Relaxed structures from a DFT study of the reaction Ge-S + HCl → Ge-Cl + H-S of one molecule with one Ge-S bond in amorphous GeS2

They can include metastable forms, forms that only their symmetry keeps from distorting, and reference structures, such as a clean host or a free molecule. Many lattices were held, and may come from another functional. Learned potentials proposed many of the starting structures, and made any amorphous part.

A cell of the film with the gas or its products, at a minimum along the reaction's path (1 Cl, 34 Ge, 1 H and 68 S atoms), relaxed in r2SCAN+rVV10:
104
Lattice="13.929 0.1517 0.3745 0.147 13.489 0.2666 0.3714 0.2651 14.7419" pbc="T T T"
S 8.276 0.501 0.321
Ge 8.742 6.248 0.537
Ge 6.312 1.318 0.726
S 11.957 2.067 0.934
S 3.084 2.812 1.045
S 1.157 10.883 0.959
S 10.123 7.712 1.519
S 4.712 5.837 1.768
Ge 2.689 6.778 1.784
S 13.161 8.341 2.176
S 8.377 4.939 2.324
S 0.979 0.733 2.603
Ge 0.862 9.456 2.625
S 1.388 5.246 2.736
Ge 12.712 1.03 2.764
S 11.977 4.949 2.845
S 11.804 12.559 2.792
S 5.916 1.911 2.858
Ge 10.105 6.123 3.088
S 2.831 8.536 3.14
Ge 13.438 6.509 3.392
S 7.49 8.864 3.469
S 8.351 12.764 4.13
S 5.152 11.666 4.165
S 10.731 9.75 4.253
Ge 7.226 10.876 4.376
Ge 6.278 13.607 4.366
S 2.982 2.953 4.527
S 5.918 8.103 4.513
S 0.395 10.572 4.516
Ge 12.218 11.357 4.613
Ge 1.285 1.546 4.656
S 11.896 1.748 4.745
S 9.751 6.623 5.229
S 13.388 2.901 5.543
S 13.391 7.166 5.523
Ge 11.383 8.092 5.582
S 2.133 13.226 6.025
S 5.812 0.978 6.138
S 5.283 4.601 6.116
S 7.792 10.201 6.513
S 11.614 12.378 6.526
Ge 3.28 3.773 6.572
S 3.884 8.124 6.584
Ge 3.763 0.456 6.9
Ge 6.166 8.262 6.873
S 1.766 5.327 7.097
H 6.97 11.035 7.184
S 7.56 6.589 7.598
S 9.628 3.838 7.805
S 11.249 8.567 7.752
Ge 11.604 10.736 8.027
Ge 6.042 5.08 8.139
S 4.407 11.992 8.106
S 3.139 2.197 8.155
Ge 3.052 6.852 8.168
Cl 6.032 9.24 8.896
S 8.406 0.382 8.983
S 13.731 10.771 8.975
Ge 8.506 2.58 9.279
S 12.717 4.462 9.323
S 12.021 0.704 9.358
S 6.413 3.294 9.439
S 1.484 7.9 9.419
S 4.486 5.854 9.529
Ge 10.547 4.572 9.714
S 10.154 10.948 9.663
Ge 13.777 12.782 9.697
Ge 3.228 11.668 9.962
S 9.796 6.57 10.338
S 1.641 13.32 10.281
Ge 10.29 13.054 10.426
S 1.734 4.56 10.488
Ge 2.528 9.4 10.705
S 9.738 2.991 11.085
Ge 13.509 4.605 11.41
S 4.336 8.48 11.517
S 4.591 12.267 11.632
S 7.428 10.024 11.799
S 3.742 2.209 12.139
S 12.895 2.624 12.291
S 13.006 6.584 12.311
Ge 10.776 6.738 12.345
Ge 2.672 4.139 12.438
S 1.282 10.111 12.444
Ge 5.299 10.282 12.398
S 10.476 13.054 12.572
S 4.281 5.551 13
S 10.6 8.868 12.959
Ge 8.195 12.844 13.479
Ge 8.503 9.359 13.65
S 10.06 5.186 13.777
S 1.07 4.362 13.998
S 1.39 0.581 14.085
Ge 3.452 1.498 14.215
Ge 14.012 2.542 14.224
Ge 2.546 9.739 14.279
S 6.788 3.578 14.44
S 7.372 7.583 14.421
S 4.735 10.227 14.548
S 2.178 7.576 14.553
Ge 4.857 4.545 14.908
S 8.676 11.048 15.005
S 5.237 13.597 15.031

A cell of the film after the reaction (1 Cl, 34 Ge, 1 H and 68 S atoms), relaxed in r2SCAN+rVV10:
104
Lattice="13.929 0.1517 0.3745 0.147 13.489 0.2666 0.3714 0.2651 14.7419" pbc="T T T"
Ge 6.683 1.45 0.612
Ge 8.776 6.365 0.596
S 12.052 1.946 0.877
S 3.349 2.761 1.105
S 1.596 10.96 1.205
Ge 2.778 6.765 1.632
S 4.824 5.888 1.718
S 9.972 7.879 1.736
S 13.282 8.45 2.046
S 8.359 5.007 2.345
S 1.349 5.183 2.261
S 11.933 5.03 2.601
Ge 1.022 9.395 2.658
S 5.078 12.066 2.68
S 11.892 12.321 2.692
Ge 12.553 0.884 2.768
S 6.546 1.926 2.832
S 0.751 0.844 3.05
Ge 13.476 6.517 3.13
Ge 10.088 6.161 3.155
S 2.867 8.277 3.235
Ge 5.675 0.142 3.791
S 6.831 8.986 3.83
S 10.768 9.591 4.36
Ge 5.636 10.799 4.421
S 11.239 1.533 4.495
S 0.452 10.46 4.54
Ge 12.273 11.198 4.578
S 5.928 7.425 4.771
S 4.008 1.284 4.877
S 1.665 3.656 5.036
Ge 0.496 1.771 5.057
S 13.551 7 5.301
S 3.641 10.574 5.326
S 9.897 6.499 5.35
S 6.977 12.329 5.435
S 12.404 2.813 5.579
Ge 11.58 7.965 5.614
S 5.087 4.505 6.177
H 3.96 9.714 6.329
S 11.736 12.261 6.48
S 1.266 13.42 6.666
Ge 2.987 4.022 6.787
Ge 3.316 0.618 6.866
Ge 6.53 7.687 6.936
Cl 7.897 9.342 7.104
S 2.014 5.949 7.308
S 11.793 8.451 7.776
S 7.676 6.031 7.875
S 9.719 3.624 7.973
S 4.78 8.56 8.03
Ge 12.04 10.657 8.018
S 4.562 12.473 8.095
Ge 6.003 4.615 8.218
S 2.945 2.356 8.259
Ge 3.424 6.938 8.717
S 14.147 10.864 8.877
S 12.21 0.707 9.081
S 6.401 2.605 9.095
Ge 14.21 13.041 9.184
Ge 8.604 2.312 9.394
S 12.695 4.341 9.445
S 8.854 13.613 9.414
S 10.641 10.822 9.706
S 4.672 5.442 9.807
S 1.804 8.015 9.827
Ge 10.527 4.468 9.884
Ge 3.453 11.968 10.003
S 9.896 6.535 10.435
Ge 10.759 12.94 10.434
S 1.753 13.42 10.372
S 1.767 4.592 10.507
Ge 2.85 9.692 10.844
S 9.572 2.991 11.281
Ge 13.568 4.521 11.485
S 4.706 8.723 11.48
S 5.008 12.49 11.53
S 7.76 10.167 11.705
S 3.784 2.217 12.083
S 13.078 2.48 12.301
Ge 2.731 4.124 12.436
S 13.127 6.51 12.381
Ge 10.91 6.747 12.425
Ge 5.663 10.509 12.362
S 1.688 10.533 12.569
S 10.963 12.974 12.584
S 10.838 8.887 13
S 4.301 5.559 13.055
Ge 8.638 12.948 13.346
Ge 8.742 9.458 13.597
S 10.227 5.273 13.944
S 1.179 4.254 14.029
Ge 3.685 1.541 14.192
S 1.654 0.546 14.304
Ge 14.18 2.407 14.252
S 7.515 7.69 14.277
S 5.515 0.312 14.448
S 7.004 3.74 14.38
S 2.44 7.806 14.417
Ge 2.907 9.961 14.36
S 5.097 10.457 14.525
S 9.019 0.916 14.925
Ge 5.024 4.556 14.916
S 8.877 11.149 14.948

A cell of the film with the gas or its products, at a minimum along the reaction's path (1 Cl, 34 Ge, 1 H and 68 S atoms), relaxed in r2SCAN+rVV10:
104
Lattice="14.9965 0.2922 0.1177 0.3114 13.8391 -0.1146 0.1406 -0.1104 13.7035" pbc="T T T"
S 12.245 14.005 0.058
S 3.293 3.666 0.388
H 9.125 8.868 0.364
Ge 1.657 1.673 0.5
Ge 11.732 5.132 0.457
S 6.288 5.465 0.634
S 12.664 10.275 0.562
S 1.597 9.864 0.701
S 8.538 1.748 0.826
S 3.133 13.829 0.965
S 9.663 5.31 1.18
Ge 12.392 12.275 1.435
Ge 10.348 0.725 1.633
Ge 14.983 4.863 1.589
S 5.234 8.893 1.767
S 0.082 2.37 1.863
Ge 4.854 4.348 1.917
Ge 9.302 3.376 2.157
S 12.977 5.413 2.306
Ge 6.174 6.959 2.327
S 10.473 12.568 2.53
S 6.126 12.228 2.616
S 14.306 12.58 2.561
S 5.075 2.273 2.697
S 1.474 5.604 2.768
S 11.041 2.325 3.032
S 14.231 8.791 3.01
S 8.531 9.321 2.95
Ge 6.442 10.118 3.184
S 4.694 5.81 3.574
S 8.01 7.429 3.56
S 7.974 4.233 3.708
Ge 14.258 10.837 3.955
Ge 0.348 7.008 4.114
Ge 6.624 2.583 4.267
S 7.81 0.717 4.442
Ge 6.544 13.014 4.676
S 1.058 11.106 4.983
S 12.336 11.065 5.033
S 2.084 7.683 5.334
S 5.969 9.976 5.379
S 12.158 7.259 5.466
S 4.625 13.669 5.619
S 13.933 6.331 5.731
S 7.433 11.34 5.87
S 1.361 1.532 6.003
S 5.871 3.384 6.202
S 12.873 2.584 6.39
S 9.489 3.099 6.405
Ge 12.413 9.31 6.403
Ge 1.132 9.391 6.386
S 2.873 4.685 7.131
Ge 7.557 2.626 7.445
S 10.482 9.91 7.363
Ge 14.599 1.7 7.514
Ge 11.107 2.32 7.713
Ge 2.251 2.629 7.733
S 14.255 9.314 7.698
S 2.693 10.225 7.714
Ge 5.048 0.124 7.838
S 9.158 6.541 7.819
S 7.261 0.479 7.893
S 14.567 13.395 7.877
S 10.615 0.262 8.332
S 3.861 1.647 8.941
S 4.716 7.247 8.905
Ge 9.799 8.428 8.864
S 0.437 2.666 9.035
S 5.248 12.142 9.019
Ge 3.097 5.713 9.094
Ge 3.025 8.667 9.27
Ge 12.827 13.56 9.306
S 7.484 3.652 9.408
S 11.293 3.863 9.397
Ge 9.288 4.959 9.378
S 1.401 7.129 9.425
S 7.962 9.255 9.777
S 12.622 11.543 10.112
S 11.383 8.057 10.337
Ge 14.997 11.338 10.361
S 8.525 12.958 10.474
S 13.067 1.387 10.739
S 3.214 4.173 10.713
Ge 6.324 12.874 10.904
S 3.261 9.991 11.053
Ge 8.409 10.9 11.254
Ge 11.033 2.315 11.498
S 9.106 5.347 11.547
S 14.963 9.004 11.86
S 5.171 0.76 12.011
S 1.601 1.477 12.075
Ge 10.257 7.184 12.055
S 6.422 11.021 12.226
Ge 3.391 13.406 12.238
Ge 2.127 8.726 12.484
Cl 10.185 10.787 12.462
S 15.103 12.541 12.463
Ge 2.546 5.1 12.649
S 3.567 7.048 12.856
S 12.584 3.352 12.963
S 0.36 5.058 12.996
S 12.11 7.034 13.248
S 8.536 8.05 13.185
Ge 14.839 10.639 13.463

A cell of the film after the reaction (1 Cl, 34 Ge, 1 H and 68 S atoms), relaxed in r2SCAN+rVV10:
104
Lattice="14.9965 0.2922 0.1177 0.3114 13.8391 -0.1146 0.1406 -0.1104 13.7035" pbc="T T T"
S 12.27 14.032 0.067
S 3.29 3.659 0.392
H 9.107 8.879 0.353
Ge 1.644 1.663 0.498
Ge 11.722 5.152 0.451
S 6.282 5.462 0.641
S 12.689 10.301 0.552
S 1.619 9.911 0.685
S 8.551 1.76 0.822
S 3.119 13.819 0.965
S 9.665 5.331 1.208
Ge 12.416 12.297 1.436
Ge 10.361 0.738 1.635
Ge 14.982 4.864 1.564
S 5.197 8.88 1.789
Ge 4.849 4.335 1.917
S 15.066 2.664 1.971
Ge 9.304 3.385 2.163
S 12.983 5.428 2.288
Ge 6.154 6.95 2.338
S 10.492 12.579 2.526
S 6.084 12.217 2.634
S 14.327 12.596 2.569
S 5.079 2.258 2.688
S 1.483 5.609 2.73
S 11.044 2.336 3.041
S 14.255 8.806 2.988
S 8.496 9.323 2.954
Ge 6.405 10.108 3.202
S 4.686 5.787 3.583
S 7.988 7.429 3.571
S 7.966 4.227 3.712
Ge 14.277 10.843 3.95
Ge 0.362 7.011 4.084
Ge 6.622 2.57 4.265
S 7.8 0.699 4.442
Ge 6.525 13.005 4.687
S 1.07 11.101 4.994
S 12.351 11.063 5.024
S 2.096 7.671 5.317
S 12.165 7.255 5.414
S 5.949 9.968 5.401
S 4.615 13.666 5.642
S 13.938 6.322 5.683
S 7.417 11.331 5.879
S 1.36 1.53 6.029
S 5.865 3.369 6.2
S 12.875 2.596 6.409
S 9.481 3.095 6.402
Ge 12.421 9.294 6.377
Ge 1.142 9.372 6.382
S 2.881 4.676 7.143
S 10.487 9.895 7.337
Ge 7.553 2.619 7.446
Ge 14.597 1.709 7.54
Ge 11.098 2.324 7.715
S 14.258 9.28 7.683
S 2.699 10.206 7.715
Ge 2.256 2.624 7.757
S 9.131 6.538 7.819
Ge 5.051 0.118 7.856
S 7.264 0.473 7.901
S 14.562 13.401 7.892
S 10.606 0.263 8.323
Ge 9.796 8.426 8.847
S 4.732 7.238 8.908
S 3.865 1.641 8.963
S 5.26 12.14 9.04
S 0.441 2.672 9.059
Ge 3.116 5.703 9.104
Ge 3.039 8.654 9.276
Ge 12.81 13.562 9.308
S 7.465 3.648 9.407
S 11.269 3.868 9.401
Ge 9.262 4.961 9.383
S 1.417 7.115 9.443
S 7.968 9.273 9.761
S 12.619 11.539 10.098
S 11.374 8.043 10.323
Ge 14.996 11.345 10.336
S 8.541 12.969 10.493
S 13.047 1.394 10.736
S 3.253 4.173 10.727
Ge 6.339 12.877 10.924
S 3.28 9.985 11.051
Ge 8.424 10.902 11.252
Ge 11.013 2.322 11.495
S 9.084 5.351 11.553
S 14.98 9.003 11.865
S 5.182 0.76 12.032
Ge 10.238 7.19 12.048
S 1.609 1.479 12.071
S 6.443 11.019 12.236
Ge 3.397 13.407 12.236
S 15.111 12.561 12.427
Ge 2.141 8.733 12.489
Cl 10.206 10.772 12.451
Ge 2.556 5.1 12.652
S 3.57 7.049 12.883
S 12.564 3.366 12.958
S 0.365 5.035 12.967
S 12.094 7.052 13.24
S 8.517 8.059 13.176
Ge 14.858 10.662 13.44

A cell of the film after the gas was taken out (34 Ge and 68 S atoms), relaxed in r2SCAN+rVV10:
102
Lattice="14.9965 0.2922 0.1177 0.3114 13.8391 -0.1146 0.1406 -0.1104 13.7035" pbc="T T T"
S 11.978 0.303 0.2
S 3.356 3.627 0.419
Ge 11.692 5.23 0.354
Ge 1.754 1.619 0.528
S 12.578 10.375 0.479
S 1.573 9.96 0.635
S 6.232 5.544 0.768
S 8.594 1.902 0.894
S 3.218 13.819 1.144
S 9.666 5.498 1.188
Ge 12.397 12.364 1.4
Ge 14.973 4.815 1.468
Ge 10.421 0.887 1.687
S 0.083 2.33 1.783
Ge 4.856 4.313 2.009
S 4.991 8.873 2.06
Ge 9.343 3.555 2.201
S 12.998 5.485 2.165
Ge 6.034 6.965 2.518
S 14.357 12.595 2.468
S 1.481 5.594 2.605
S 10.524 12.721 2.556
S 6.094 12.242 2.705
S 5.202 2.247 2.758
S 8.401 9.283 2.829
S 14.248 8.792 2.876
S 11.11 2.515 3.055
Ge 6.375 10.127 3.283
S 7.928 7.455 3.639
S 4.631 5.695 3.728
S 8.03 4.301 3.825
Ge 14.281 10.832 3.832
Ge 0.344 6.977 3.961
Ge 6.725 2.597 4.357
S 7.888 0.715 4.534
Ge 6.603 13.026 4.745
S 1.046 11.067 4.925
S 12.341 11.051 4.874
S 12.13 7.215 5.201
S 2.04 7.611 5.259
S 13.889 6.272 5.52
S 6.065 10.005 5.506
S 4.71 13.661 5.743
S 7.558 11.367 5.894
S 1.371 1.28 6.231
Ge 12.378 9.246 6.173
S 5.941 3.313 6.32
Ge 1.07 9.322 6.292
S 9.51 3.001 6.535
S 12.906 2.483 6.595
S 10.399 9.777 7.062
S 2.838 4.482 7.198
S 14.161 9.224 7.549
Ge 7.596 2.557 7.612
S 9.342 6.271 7.58
Ge 14.596 1.536 7.731
S 2.596 10.135 7.667
Ge 11.11 2.257 7.878
Ge 2.274 2.438 7.915
Ge 5.436 13.85 7.861
S 7.319 0.418 8.147
S 14.469 13.233 8.061
S 10.532 0.214 8.475
Ge 9.865 8.226 8.538
S 4.626 7.191 8.849
S 5.358 11.927 8.997
S 3.925 1.503 9.111
Ge 3.058 5.618 9.098
S 0.47 2.497 9.232
Ge 2.905 8.571 9.223
Ge 9.294 4.987 9.398
S 1.321 6.995 9.42
S 7.934 8.825 9.434
S 7.505 3.673 9.54
Ge 12.703 13.448 9.465
S 11.264 3.828 9.554
S 11.636 7.927 9.84
S 12.429 11.422 10.218
Ge 14.833 11.168 10.29
S 8.692 12.268 10.716
S 12.98 1.333 10.807
S 3.34 4.145 10.757
S 3.094 9.947 10.964
Ge 6.442 12.398 10.96
Ge 8.286 10.132 11.215
S 9.058 5.818 11.456
Ge 10.939 2.262 11.562
Ge 10.562 7.452 11.71
S 14.894 8.889 11.925
S 6.25 10.416 12.042
S 1.841 1.277 12.106
S 5.406 0.295 12.153
S 15.08 12.488 12.291
Ge 2.065 8.698 12.481
Ge 3.523 13.16 12.462
Ge 2.595 5.066 12.659
S 9.618 9.198 12.721
S 0.404 4.872 12.854
S 3.528 7.053 12.927
S 12.491 3.359 12.976
S 12.26 7.055 13.055
Ge 14.783 10.645 13.399

A cell of the film with the gas or its products, at a minimum along the reaction's path (1 Cl, 34 Ge, 1 H and 68 S atoms), relaxed in r2SCAN+rVV10:
104
Lattice="14.9965 0.2922 0.1177 0.3114 13.8391 -0.1146 0.1406 -0.1104 13.7035" pbc="T T T"
S 12.038 0.405 0.302
Ge 11.621 5.321 0.311
S 3.286 3.656 0.406
Ge 1.675 1.686 0.496
S 12.544 10.5 0.598
Cl 8.457 12.12 0.642
S 1.534 10.037 0.665
S 6.136 5.601 0.774
S 8.658 1.947 0.981
S 3.123 13.882 1.131
S 9.597 5.604 1.153
Ge 14.906 4.89 1.438
Ge 12.485 12.497 1.537
Ge 10.531 1.044 1.812
S 14.988 2.692 1.856
Ge 4.793 4.319 1.995
S 12.948 5.628 2.104
Ge 9.338 3.675 2.214
S 4.767 8.853 2.16
S 14.497 12.638 2.514
S 1.436 5.624 2.588
Ge 5.902 6.983 2.552
S 5.2 2.246 2.671
S 8.189 9.348 2.729
S 5.671 12.229 2.823
S 14.253 8.845 2.91
S 10.759 12.969 2.858
S 11.163 2.756 3.091
Ge 6.172 10.138 3.326
S 7.809 7.529 3.615
S 7.974 4.34 3.832
S 4.555 5.646 3.754
Ge 14.344 10.878 3.875
Ge 0.33 7.003 3.971
Ge 6.682 2.601 4.303
S 7.759 0.668 4.487
Ge 6.426 13.04 4.765
S 12.403 11.12 4.918
S 1.1 11.068 4.988
S 12.108 7.256 5.185
S 2.019 7.599 5.297
S 13.854 6.289 5.502
S 5.996 9.981 5.565
S 4.573 13.705 5.806
S 7.453 11.398 5.875
Ge 12.376 9.279 6.163
S 1.301 1.339 6.259
S 5.865 3.317 6.257
Ge 1.058 9.313 6.34
S 9.432 2.975 6.497
S 12.835 2.504 6.593
S 10.36 9.801 6.985
S 2.797 4.525 7.225
S 9.234 6.277 7.501
Ge 7.507 2.577 7.573
S 14.134 9.221 7.573
S 2.564 10.145 7.721
Ge 14.524 1.591 7.754
Ge 11.03 2.264 7.863
Ge 2.205 2.491 7.947
Ge 5.03 0.061 8.007
S 7.231 0.445 8.128
S 14.425 13.284 8.097
Ge 9.814 8.228 8.433
S 10.472 0.22 8.467
S 4.596 7.221 8.888
S 5.25 11.965 9.007
Ge 3.024 5.653 9.126
S 3.845 1.55 9.157
S 0.388 2.574 9.246
Ge 9.202 5.017 9.341
Ge 2.881 8.6 9.285
S 7.894 8.845 9.356
S 7.404 3.717 9.487
S 11.164 3.851 9.524
S 1.292 7.029 9.484
Ge 12.638 13.479 9.478
S 11.596 7.874 9.705
S 12.381 11.452 10.239
Ge 14.786 11.212 10.324
S 8.63 12.313 10.558
S 12.89 1.371 10.823
S 3.324 4.187 10.781
Ge 6.396 12.445 10.915
S 3.07 9.981 11.021
Ge 8.296 10.179 11.099
S 8.985 5.871 11.393
Ge 10.85 2.306 11.566
Ge 10.524 7.48 11.596
S 14.834 8.959 11.976
S 6.287 10.46 12.033
S 1.786 1.319 12.075
S 5.38 0.309 12.167
S 15.031 12.549 12.313
Ge 2.008 8.747 12.528
Ge 3.458 13.204 12.459
S 9.69 9.291 12.573
Ge 2.543 5.114 12.66
S 0.353 4.933 12.825
S 12.403 3.419 12.968
S 3.465 7.096 12.976
S 12.215 7.107 12.957
Ge 14.731 10.721 13.448
H 7.602 11.586 13.61

A cell of the film with the gas or its products, at a minimum along the reaction's path (1 Cl, 34 Ge, 1 H and 68 S atoms), relaxed in r2SCAN+rVV10:
104
Lattice="14.9965 0.2922 0.1177 0.3114 13.8391 -0.1146 0.1406 -0.1104 13.7035" pbc="T T T"
Cl 8.819 12.52 0.188
S 12.008 0.45 0.381
S 3.31 3.679 0.423
Ge 11.625 5.319 0.364
Ge 1.711 1.672 0.541
S 12.48 10.517 0.621
S 1.492 10.03 0.688
S 6.184 5.61 0.77
S 8.627 2.001 1.051
S 9.617 5.635 1.223
S 2.877 0.049 1.292
Ge 14.925 4.869 1.46
Ge 12.427 12.511 1.574
Ge 10.482 1.064 1.885
S 15.025 2.676 1.9
Ge 4.804 4.386 2.012
S 4.927 8.947 2.034
S 12.969 5.599 2.145
Ge 9.321 3.716 2.293
Ge 5.973 7.044 2.51
S 14.452 12.625 2.531
S 1.444 5.632 2.595
S 6.011 12.323 2.691
S 5.167 2.326 2.76
S 8.336 9.365 2.783
S 14.213 8.824 2.917
S 10.731 12.99 2.937
S 11.128 2.769 3.173
Ge 6.312 10.207 3.251
S 7.866 7.55 3.626
S 4.569 5.776 3.723
S 7.963 4.417 3.903
Ge 14.297 10.859 3.88
Ge 0.308 6.99 3.974
Ge 6.668 2.684 4.374
S 7.808 0.788 4.552
Ge 6.518 13.099 4.73
S 12.352 11.081 4.921
S 1.044 11.061 5.001
S 12.09 7.211 5.187
S 1.992 7.6 5.3
S 13.846 6.263 5.51
S 5.999 10.068 5.473
S 4.613 13.729 5.713
S 7.478 11.44 5.876
Ge 12.344 9.237 6.162
S 1.271 1.287 6.281
S 5.853 3.366 6.34
Ge 1.016 9.302 6.346
S 12.815 2.465 6.632
S 9.426 2.99 6.565
S 10.335 9.746 7.002
S 2.721 4.51 7.228
S 9.311 6.209 7.541
Ge 7.496 2.585 7.632
S 14.094 9.196 7.577
S 2.511 10.135 7.731
Ge 14.501 1.539 7.787
Ge 5.01 0.051 7.949
Ge 11.019 2.249 7.917
Ge 2.171 2.463 7.953
S 7.205 0.442 8.141
S 14.378 13.239 8.136
S 10.44 0.214 8.53
Ge 9.825 8.179 8.466
S 4.536 7.212 8.896
S 5.205 11.931 8.911
S 3.843 1.537 9.124
Ge 2.968 5.639 9.129
S 0.373 2.517 9.278
Ge 2.819 8.588 9.295
S 7.868 8.742 9.338
Ge 9.229 4.98 9.4
S 1.235 7.011 9.502
Ge 12.606 13.459 9.535
S 7.425 3.69 9.564
S 11.183 3.812 9.594
S 11.592 7.893 9.775
S 12.32 11.435 10.289
Ge 14.726 11.172 10.356
S 8.551 12.203 10.493
S 3.297 4.174 10.781
S 12.888 1.341 10.879
Ge 6.298 12.341 10.86
S 2.977 9.986 11.019
Ge 8.191 10.065 11.093
S 9.004 5.838 11.448
Ge 10.855 2.281 11.633
Ge 10.513 7.472 11.656
S 6.161 10.349 11.925
S 14.778 8.939 12.021
S 5.356 0.232 12.112
S 1.801 1.292 12.123
S 14.989 12.529 12.328
Ge 1.956 8.744 12.549
Ge 3.45 13.162 12.513
S 9.589 9.256 12.608
H 8.852 12.501 12.576
Ge 2.537 5.107 12.667
S 0.349 4.902 12.843
S 12.41 3.43 13.002
S 3.438 7.103 12.964
S 12.196 7.124 13.03
Ge 14.679 10.714 13.482

A cell of the film with the gas or its products, at a minimum along the reaction's path (1 Cl, 34 Ge, 1 H and 68 S atoms), relaxed in r2SCAN+rVV10:
104
Lattice="14.9965 0.2922 0.1177 0.3114 13.8391 -0.1146 0.1406 -0.1104 13.7035" pbc="T T T"
S 12.019 0.366 0.225
Ge 11.688 5.288 0.358
S 3.294 3.685 0.452
S 12.687 10.457 0.549
Ge 1.55 1.809 0.553
S 1.657 10.089 0.629
S 6.18 5.593 0.776
S 8.601 1.9 0.929
S 2.68 0.059 0.973
S 9.624 5.523 1.122
Ge 14.938 5.003 1.544
Ge 12.481 12.451 1.454
Ge 10.465 0.948 1.714
Ge 4.831 4.327 2.02
S 15.012 2.823 2.063
Ge 9.33 3.597 2.191
S 12.942 5.66 2.195
S 4.872 8.885 2.159
Ge 5.981 6.989 2.545
S 14.467 12.722 2.466
S 1.525 5.715 2.632
S 10.616 12.8 2.625
S 5.197 2.247 2.734
S 8.28 9.371 2.794
S 14.383 8.921 2.918
S 5.863 12.271 2.888
S 11.125 2.611 3.051
Ge 6.256 10.151 3.376
S 7.901 7.517 3.599
S 8.003 4.302 3.825
S 4.636 5.679 3.772
Ge 14.428 10.971 3.846
Ge 0.467 7.111 4.014
Ge 6.696 2.586 4.363
S 7.803 0.676 4.617
S 1.201 11.205 4.929
S 12.491 11.188 4.885
Ge 6.502 13.015 4.908
S 12.257 7.328 5.227
S 2.172 7.74 5.295
S 14.016 6.382 5.55
S 6.044 9.958 5.607
S 7.518 11.343 5.985
S 4.639 13.595 5.991
S 1.294 1.411 6.155
Ge 12.521 9.366 6.157
S 5.881 3.299 6.32
Ge 1.202 9.466 6.305
S 12.791 2.517 6.559
S 9.426 2.995 6.571
S 10.527 9.869 6.997
S 2.851 4.58 7.199
S 9.339 6.354 7.504
S 14.288 9.369 7.548
Ge 14.531 1.643 7.668
Ge 7.518 2.593 7.67
S 2.704 10.256 7.71
Ge 11.043 2.275 7.906
Ge 2.205 2.541 7.857
S 14.471 13.338 8.038
Ge 5.054 0.049 8.209
S 7.246 0.481 8.341
Ge 9.972 8.296 8.441
S 10.505 0.222 8.521
S 4.663 7.248 8.846
S 0.377 2.657 9.139
Ge 3.068 5.705 9.111
S 3.749 1.574 9.178
Ge 2.967 8.654 9.235
S 8.063 9.169 9.174
Ge 9.279 5.086 9.336
S 5.284 12.002 9.335
S 1.352 7.109 9.418
S 7.445 3.832 9.526
Ge 12.719 13.506 9.465
S 11.211 3.871 9.554
S 11.76 7.85 9.675
S 12.517 11.476 10.232
Ge 14.92 11.293 10.304
S 12.964 1.411 10.798
S 3.29 4.236 10.778
S 3.201 9.991 10.987
Ge 8.19 9.866 11.292
S 9.05 6.022 11.354
Ge 6.112 12.714 11.353
S 8.251 12.105 11.495
Ge 10.934 2.311 11.601
Ge 10.704 7.502 11.59
S 14.95 9.04 11.923
S 5.214 0.876 11.981
S 6.528 8.616 12.04
S 1.445 1.794 12.138
Ge 3.196 13.672 12.113
S 15.108 12.632 12.312
S 10.027 9.433 12.442
Ge 2.122 8.783 12.497
Ge 2.561 5.144 12.698
S 0.364 5.109 12.946
S 12.497 3.396 13.014
S 3.532 7.108 12.988
S 12.347 7.051 12.976
Cl 5.204 11.538 13.004
H 6.455 9.208 13.248
Ge 14.863 10.781 13.42

A cell of the film after the reaction (1 Cl, 34 Ge, 1 H and 68 S atoms), relaxed in r2SCAN+rVV10:
104
Lattice="14.9965 0.2922 0.1177 0.3114 13.8391 -0.1146 0.1406 -0.1104 13.7035" pbc="T T T"
S 12.018 0.362 0.225
S 3.283 3.677 0.445
Ge 11.672 5.282 0.352
Ge 1.548 1.789 0.542
S 12.676 10.453 0.546
S 1.648 10.081 0.628
S 6.158 5.607 0.778
S 8.599 1.895 0.924
S 2.689 0.047 0.971
S 9.613 5.522 1.124
Ge 14.927 4.983 1.534
Ge 12.478 12.446 1.454
Ge 10.462 0.943 1.714
S 15.001 2.801 2.046
Ge 4.822 4.317 2.01
Ge 9.323 3.592 2.189
S 12.932 5.641 2.187
S 4.819 8.877 2.224
S 14.468 12.714 2.462
S 1.507 5.7 2.626
Ge 5.945 6.99 2.558
S 10.615 12.797 2.627
S 5.203 2.235 2.709
S 8.256 9.351 2.796
S 14.37 8.912 2.914
S 5.854 12.26 2.892
S 11.118 2.608 3.052
Ge 6.243 10.14 3.389
S 7.872 7.502 3.607
S 7.991 4.299 3.818
S 4.615 5.648 3.772
Ge 14.428 10.963 3.842
Ge 0.448 7.097 4.008
Ge 6.688 2.579 4.348
S 7.798 0.674 4.612
S 1.205 11.188 4.921
S 12.495 11.191 4.887
Ge 6.498 13.011 4.904
S 12.241 7.334 5.224
S 2.158 7.717 5.29
S 13.993 6.374 5.545
S 6.056 9.96 5.625
S 7.527 11.352 5.988
S 4.632 13.593 5.983
S 1.287 1.409 6.148
Ge 12.519 9.37 6.158
S 5.864 3.296 6.302
Ge 1.202 9.45 6.3
S 12.78 2.507 6.544
S 9.409 2.999 6.56
S 10.53 9.88 7.007
S 2.844 4.574 7.199
S 9.35 6.354 7.489
S 14.288 9.359 7.546
Ge 14.522 1.637 7.657
Ge 7.498 2.597 7.656
S 2.708 10.242 7.701
Ge 11.027 2.267 7.886
Ge 2.192 2.536 7.855
S 14.465 13.33 8.031
Ge 5.044 0.048 8.199
S 7.235 0.49 8.336
Ge 9.982 8.295 8.437
S 10.494 0.214 8.503
S 4.657 7.239 8.861
S 0.36 2.654 9.13
Ge 3.058 5.698 9.112
S 3.73 1.56 9.175
Ge 2.961 8.651 9.238
S 8.059 9.084 9.21
Ge 9.268 5.083 9.316
S 5.286 12.004 9.328
S 1.344 7.106 9.417
S 7.423 3.848 9.507
S 11.195 3.861 9.538
Ge 12.708 13.501 9.451
S 11.766 7.837 9.673
S 12.499 11.474 10.224
Ge 14.901 11.285 10.302
S 12.949 1.405 10.787
S 3.28 4.228 10.776
S 3.177 9.996 10.986
Ge 8.17 9.882 11.3
Ge 6.137 12.725 11.332
S 9.067 5.989 11.358
S 8.281 12.114 11.437
Ge 10.917 2.306 11.587
Ge 10.703 7.5 11.584
H 6.909 7.671 11.605
S 14.94 9.025 11.925
S 5.223 0.878 11.978
S 1.452 1.763 12.126
Ge 3.214 13.654 12.11
S 6.435 8.804 12.172
S 15.099 12.62 12.307
Ge 2.112 8.776 12.496
S 10 9.406 12.454
Ge 2.551 5.138 12.694
S 0.355 5.086 12.935
S 12.477 3.39 13.003
S 12.342 7.044 12.974
S 3.526 7.101 12.981
Cl 5.276 11.516 12.981
Ge 14.853 10.768 13.417
